Computed values

## Si$_{3}$Ge in the P-4m2 structure with 6.25% substitution of Ge by Mn (7.5×10²⁰ cm⁻³), ordered alloy, periodic array of neutral dopants, at the undoped r2SCAN lattice, no spin-orbit coupling
LAK on r2SCAN geometries results
remark: not checked against measurements
total magnetic moment per dopant: 3 μ_B
site-projected magnetic moment of Mn: 3.53 μ_B
contribution of Mn's neighbours to the magnetic moment: -0.36 μ_B

## MgZnO$_{2}$ (Pmc2₁) with 6.25% Nb substitution for Mg (1.3×10²¹ cm⁻³), ordered alloy, periodic array of neutral dopants, at the undoped r2SCAN lattice, no spin-orbit coupling
TASK on r2SCAN geometries results
remark: not checked against measurements
total magnetic moment per dopant: 2.04 μ_B
site-projected magnetic moment of Nb: 1.58 μ_B
contribution of Nb's neighbours to the magnetic moment: 0.01 μ_B

## substitutionally Re-doped HfS$_{2}$ (P-3m1, 11.1% of Hf sites, 1.7×10²¹ cm⁻³), bulk layered crystal, periodic array of neutral dopants, at the undoped r2SCAN+rVV10 lattice, no spin-orbit coupling
r2SCAN on r2SCAN+rVV10 geometries results
remark: not checked against measurements
total magnetic moment per dopant: 3 μ_B
site-projected magnetic moment of Re: 2.14 μ_B
contribution of Re's neighbours to the magnetic moment: 0.25 μ_B

## Si$_{3}$Ge in the P-4m2 structure with 3.12% substitution of Ge by N (3.8×10²⁰ cm⁻³), ordered alloy, periodic array of neutral dopants, at the undoped r2SCAN lattice, site symmetry m, no spin-orbit coupling
LAK on r2SCAN geometries results
remark: not checked against measurements; another form is close in energy, and other methods may prefer it
total magnetic moment per dopant: 1 μ_B
site-projected magnetic moment of N: 0.06 μ_B
contribution of N's neighbours to the magnetic moment: 0.26 μ_B

## magnesium-doped SiGe (F-43m) with a dopant concentration of 3.7×10²⁰ atoms/cm³ (1.56% of the germanium replaced), ordered alloy, periodic array of neutral dopants, at the undoped r2SCAN lattice, no spin-orbit coupling
LAK on r2SCAN geometries results
remark: not checked against measurements; its carriers are neither clearly free nor bound
total magnetic moment per dopant: 1.68 μ_B
site-projected magnetic moment of Mg: 0.05 μ_B
contribution of Mg's neighbours to the magnetic moment: 0.33 μ_B

## rutile GeO2 (P42/mnm) with Nb on 6.25% of the Ge sites (2.2×10²¹ cm⁻³), periodic array of neutral dopants, at the undoped r2SCAN lattice, no spin-orbit coupling
HSE06 on r2SCAN geometries results
remark: not checked against measurements
total magnetic moment per dopant: 1 μ_B
site-projected magnetic moment of Nb: 0.78 μ_B
contribution of Nb's neighbours to the magnetic moment: -0.06 μ_B

## P63mc 4H-SiC with 1.56% substitution of Si by Mg (7.6×10²⁰ cm⁻³), periodic array of neutral dopants, site beside 4 C (quasi-cubic), at the undoped r2SCAN lattice, site symmetry 3m, no spin-orbit coupling
TASK on r2SCAN geometries results
remark: not checked against measurements; another form is close in energy, and other methods may prefer it
total magnetic moment per dopant: 2 μ_B
site-projected magnetic moment of Mg: 0.05 μ_B
contribution of Mg's neighbours to the magnetic moment: 0.69 μ_B

## Cl-doped 2H-MoS$_{2}$ (P63/mmc) with 2.08% of S sites substituted (7.7×10²⁰ cm⁻³), bulk layered crystal, periodic array of neutral dopants, at the undoped r2SCAN+rVV10 lattice, site symmetry m, no spin-orbit coupling
r2SCAN on r2SCAN+rVV10 geometries results
remark: not checked against measurements; another form is close in energy, and other methods may prefer it
total magnetic moment per dopant: 1 μ_B
site-projected magnetic moment of Cl: 0.07 μ_B
contribution of Cl's neighbours to the magnetic moment: 0.84 μ_B

## Nb-doped rutile GeO$_{2}$ (P42/mnm) with 4.17% of the Ge sites substituted (1.5×10²¹ cm⁻³), periodic array of neutral dopants, at the undoped r2SCAN lattice, no spin-orbit coupling
HSE06 on r2SCAN geometries results
remark: not checked against measurements
total magnetic moment per dopant: 1 μ_B
site-projected magnetic moment of Nb: 0.78 μ_B
contribution of Nb's neighbours to the magnetic moment: -0.06 μ_B

## germanium-doped AlAs (F-43m) with a dopant concentration of 3.4×10²⁰ atoms/cm³ (1.56% of the aluminum replaced), periodic array of neutral dopants, at the undoped r2SCAN lattice, no spin-orbit coupling
LAK on r2SCAN geometries results
remark: not checked against measurements
total magnetic moment per dopant: 0.96 μ_B
site-projected magnetic moment of Ge: 0.17 μ_B
contribution of Ge's neighbours to the magnetic moment: 0.25 μ_B

## β polymorph of Ga$_2$O$_3$ (C2/m) with 6.3×10²⁰ lead atoms per cm³ in place of 1.67% of its gallium atoms, periodic neutral impurity centers of C$_{1h}$ symmetry, 6 O in the first coordination shell, pristine r2SCAN lattice vectors, non-SOC calculation
r²SCAN results
remark: not checked against measurements; another form is close in energy, and other methods may prefer it
total magnetic moment per dopant: 1 μ_B
site-projected magnetic moment of Pb: 0.33 μ_B
contribution of Pb's neighbours to the magnetic moment: 0.58 μ_B

## manganese-doped SiGe (F-43m) with a dopant concentration of 7.3×10²⁰ atoms/cm³ (3.12% of the silicon replaced), ordered alloy, periodic array of neutral dopants, at the undoped r2SCAN lattice, no spin-orbit coupling
LAK on r2SCAN geometries results
remark: not checked against measurements; its carriers are neither clearly free nor bound
total magnetic moment per dopant: 3 μ_B
site-projected magnetic moment of Mn: 3.74 μ_B
contribution of Mn's neighbours to the magnetic moment: -0.50 μ_B

## heavily Ce-doped In$_{2}$O$_{3}$ (Ia-3) with 3.12% substitution on the In sublattice (9.5×10²⁰ cm⁻³), periodic array of neutral dopants, site beside 6 O, at the undoped r2SCAN lattice, site symmetry 2, no spin-orbit coupling
LAK on r2SCAN geometries results
remark: not checked against measurements; another form is close in energy, and other methods may prefer it; dopant states pin the Fermi level, so the carrier count is an estimate
total magnetic moment per dopant: 0.55 μ_B
site-projected magnetic moment of Ce: 0.61 μ_B
contribution of Ce's neighbours to the magnetic moment: -0.05 μ_B